With DFT (PBEsol), we obtain for cuprite (copper(I) oxide) a formation energy from the elements of -0.4 eV atom⁻¹. When it is measured, the formation enthalpy is -168.6 kJ/mol (cubic).
Calculations on the Mg-Cd-Ag compound MgCd₂Ag₃ [P3̄m1] with DFT (PBE) yield an in-plane ρλ product of 10.06 10⁻¹⁶ Ω m², a ρλ figure of merit for c-axis transport of 10.37 10⁻¹⁶ Ω m² and an alloy formation enthalpy from the Pm3̄m parent compounds MgAg and CdAg of -10.33 meV atom⁻¹.
Calculations on Se substituting for Br in Rb3Cl2Br [P-6m2] (1 in 4) with DFT (PBE) yield a substitution energy E_sub of 2.9 eV.
With DFT (PBEsol), we obtain for ordered Mg₀.₅Zn₀.₅O(001) [I4₁/amd] (8.5 Å film) an electron affinity (EA) of 3.2 eV.
With DFT-LDA, we obtain for a thin film exposing the (001) face of vanadium dioxide (about 7 Å thick, with Ti for the outermost V) a vacuum work function of 4.3 eV.
With PET-OMAD-S+D3(BJ) (machine-learned potential), we obtain for a 2D sheet of Al₈Te₄Se₃S (remark: doubtful: the cell and its end members may not have kept one structure) an E_mix (reference: Al₂TeSe and Al₂TeS sheets of the same type) of -1.011 meV atom⁻¹.
With DFT (r2SCAN), we obtain for the indium aluminum gallium sulfide In₂AlGaS₆ [R3] a computed bandgap of 1.4 eV.
Calculations on a (001) film of ZnPt (about 7 Å thick, with Hg for the outermost Pt) with DFT (PBEsol) yield a vacuum work function of 4.5 eV.
With MACE-MPA-0 (machine-learned potential), we obtain for CdGe₃S₄ [R3m] a modulus of rigidity (Hill average) of 8.08 GPa, an aggregate Young's modulus Y (VRH) of 21.40 GPa, an elastic stiffness c11 of 39.47 GPa, an elastic stiffness c12 of 16.30 GPa, an elastic stiffness c13 of 13.44 GPa and an elastic stiffness c33 of 23.78 GPa.
With DFT (PBE), we obtain for yttrium orthoaluminate [R32] a computed bandgap of 4.3 eV.
With DFT (r2SCAN), we obtain for the (100) surface of tetragonal WO3 [P4/ncc] (10.5 Å film) a γ_surf of 0.9 J/m².
Calculations on zinc-blende boron arsenide(110) (11.8 Å film) with PBE+D3(BJ) yield a computed bandgap of 0.2 eV. When BAs (cubic, F-43m) is measured, the band gap is 2.1 eV (single crystal, (110) face, approximate, interior of cleaved surface, p-type, possible tip-induced band bending, scanning tunnelling spectroscopy).
With PBE+D3(BJ), we obtain for ordered NbS₀.₇₅Se₁.₂₅ [P3m1] (remark: doubtful) a DOS near EF (about ±0.4 eV) of 0.710 states/eV per atom.
With PET-OMat-S (machine-learned potential), we obtain for chromium tantalate [Cmmm] a lowest optical phonon frequency at Γ (imaginary shown as negative) of 43.55 1/cm.
With DFT (PBE), we obtain for the hafnium tantalum carbide HfTa₂C₃ [Immm] a formation energy from the elements of -0.8 eV atom⁻¹.
With HSEsol, we obtain for a thin film exposing the (0001) face of magnesium metastannate (about 10 Å thick) an electron affinity (EA) of 2.9 eV.
With DFT (PBEsol), we obtain for hexagonal close-packed yttrium(101̄0) (12.5 Å film) a DOS near EF (about ±0.2 eV) of 1.860 states/eV per atom.
With DFT (PBE), we obtain for the (010) facet of scandium aluminum indium nitride Sc₄AlInN₆ [Cmmm] (20.2 Å film) a mean nearest-neighbour distance of 2.156 Å, a z_max − z_min of the slab's atomic positions of 18.22 Å and a minimum interatomic distance of 2.002 Å.
Calculations on a Se-on-N substitution (site 2 of 8) in ordered Si₁.₅Ge₁.₅N₄ [Pm] (6.25% Se) with hybrid DFT (HSE06) (remark: doubtful: the step to a band edge, which was taken from another method's bands, may not hold here) yield a computed energy gap between occupied and unoccupied states of 0.000 eV.
With PW91, we obtain for the lanthanum yttrium aluminum oxide LaY₂AlO₆ [R3] (remark: doubtful: it includes the strain energy of another functional's geometry) a formation energy from the elements of -3.3 eV atom⁻¹.
With PET-OMat-S (machine-learned potential), we obtain for a Zr-on-Nb substitution in ordered Ta₀.₅Nb₀.₅Al₃ [P4/mmm] (1 in 4) a substitution energy E_sub of -0.1 eV.
Calculations on Na2LiSn [P63/mmc] with DFT (PBE) yield a lowest optical phonon frequency at Γ (imaginary shown as negative) of 48.21 1/cm.
With RPBE, we obtain for yttrium tantalate(010) [P2₁/c] (7.4 Å film) an electron affinity (EA) of 3.7 eV.
Calculations on GeSb2SeTe3 [R3m] with rVV10 yield a formation energy from the elements of -0.1 eV atom⁻¹.